{"formula": "adsorbed CO on Ni(111)", "xc": "rev-vdW-DF2", "shortest adsorbate-to-substrate C–Ni bond distance [angstrom]": 1.94, "internal C-O bond length of the adsorbate [angstrom]": 1.19}
{"formula": "CpH adsorbed on bare NiAl(110)", "case": "adsorbed as the whole molecule, 1.08 per square nanometre", "xc": "rev-vdW-DF2", "shortest C(adsorbate)-Ni(surface) bond length [angstrom]": 2.06}